| formula | space group | functional | result |
|---|---|---|---|
| ZnAu₂AgBa | I-4m2 | r2SCAN | interband ε2 (0.5 eV) 29; interband ε2 (0.75 eV) 28; interband ε2 (1 eV) 35; interband ε2 (1.25 eV) 33; interband ε2 (1.5 eV) 20; interband ε2 (2 eV) 12 |
| UP₂O₇ | Pna2₁ | r²SCAN+U | energy above hull 0.0 meV/atom; density 5.19 g/cm³ |
| C₂H₆CdCl₂N₁₀ | P2₁/c | r²SCAN+rVV10 | energy of formation -0.21 eV per atom |
| CsNdP4O12 | P21/c | r2SCAN | electron density of states mass 0.62 m_e; effective density of conduction states at 300 K 1.2e+19 per cm³; distance to the next conduction band 0.26 eV; hole mass 31 m_e; hole density of states mass 18 m_e; effective density of valence states at 300 K 1.9e+21 per cm³ |
| Cu₄MgY₃ | R-3m | r2SCAN | states at the Fermi level per eV per atom of its element (Y 4d) 0.96; states at the Fermi level per eV per atom of its element (Cu 3d) 0.10 |
| Ta₄AgTe₈ | R-3m | r²SCAN+rVV10 | resistivity times mean free path along worst axis 70.0 ×10⁻¹⁶ Ω m² |
| MgGa5 | C2/m | r2SCAN | interband ε2 (0.5 eV) 179; interband ε2 (0.75 eV) 115; interband ε2 (1 eV) 79; interband ε2 (1.25 eV) 50; interband ε2 (1.5 eV) 36; interband ε2 (2 eV) 25 |
| AgLi₂BrCl₂ | Cmc2₁ | r2SCAN | distance to the next valence band 0.00 eV |
| FeNiLaCaO₆ | Pc | r²SCAN+U | quadrupole coupling size (La) 43.8 MHz; highest NQR line (La) 9.05 MHz; field gradient Vzz (Ni) -0.23 ×10²¹ V/m²; field gradient's asymmetry (Ni) 0.72; quadrupole coupling size (Ni) 0.918 MHz; highest NQR line (Ni) 0.497 MHz |
| VSrTeO₆ | P312 | r2SCAN | distance to the next valence band of its spin 2.13 eV |
| Zn₂O₂F₄ | C2/m | HSE06 | calculated least direct gap 4.86 eV |
| RbLuMgS3 | Cmcm | r²SCAN+rVV10 | distance to the next valence band 0.00 eV |